Computed values

r2SCAN run on Ba2Sn2Ge (space group C2/m) finished: ⟨q_Bader⟩(Ba) = 1.18 e, ⟨q_Bader⟩(Sn) = -0.80 e, ⟨q_Bader⟩(Ge) = -0.76 e
r2SCAN run on CaZn2P2 (space group P-3m1, No. 164) finished: ⟨q_Bader⟩(Ca) = 1.45 e, ⟨q_Bader⟩(Zn) = 0.64 e, ⟨q_Bader⟩(P) = -1.36 e
r2SCAN+rVV10 run on C7H8FNO2S (space group P2_1/c, No. 14) finished: ⟨q_Bader⟩(C) = 0.08 e, ⟨q_Bader⟩(H) = 0.15 e, ⟨q_Bader⟩(O) = -1.40 e, ⟨q_Bader⟩(N) = -1.41 e, ⟨q_Bader⟩(S) = 3.11 e, ⟨q_Bader⟩(F) = -0.69 e
r2SCAN run on Na5AgS3 (space group C2/c, No. 15) finished: ⟨q_Bader⟩(Na) = 0.83 e, ⟨q_Bader⟩(Ag) = 0.25 e, ⟨q_Bader⟩(S) = -1.47 e
r2SCAN+rVV10 run on BiCdInCl6 (space group P-31c, No. 163) finished: ⟨q_Bader⟩(Bi) = 1.75 e, ⟨q_Bader⟩(Cd) = 1.23 e, ⟨q_Bader⟩(In) = 0.85 e, ⟨q_Bader⟩(Cl) = -0.64 e
r2SCAN run on La2Pt3Zn2 (space group Cmcm, No. 63) finished: ⟨q_Bader⟩(La) = 1.62 e, ⟨q_Bader⟩(Pt) = -1.26 e, ⟨q_Bader⟩(Zn) = 0.26 e
r2SCAN run on ScRh3Ga2 (space group Cmmm) finished: ⟨q_Bader⟩(Sc) = 1.57 e, ⟨q_Bader⟩(Rh) = -0.85 e, ⟨q_Bader⟩(Ga) = 0.49 e
r2SCAN run on ordered Ta1.5Nb0.5Ru (space group Cmmm, No. 65) finished: ⟨q_Bader⟩(Ta) = 0.83 e, ⟨q_Bader⟩(Nb) = 0.14 e, ⟨q_Bader⟩(Ru) = -1.32 e
r2SCAN run on La3Rh2Zn2Si4 (space group Immm, No. 71) finished: ⟨q_Bader⟩(La) = 1.56 e, ⟨q_Bader⟩(Rh) = -1.26 e, ⟨q_Bader⟩(Zn) = 0.01 e, ⟨q_Bader⟩(Si) = -0.54 e
r2SCAN run on SrPt4In6 (space group I-42m, No. 121) finished: ⟨q_Bader⟩(Sr) = 1.40 e, ⟨q_Bader⟩(Pt) = -1.19 e, ⟨q_Bader⟩(In) = 0.56 e
r2SCAN run on BiSc6Se2S3 (space group C2/m, No. 12) finished: ⟨q_Bader⟩(Bi) = -1.46 e, ⟨q_Bader⟩(Sc) = 1.59 e, ⟨q_Bader⟩(Se) = -1.45 e, ⟨q_Bader⟩(S) = -1.73 e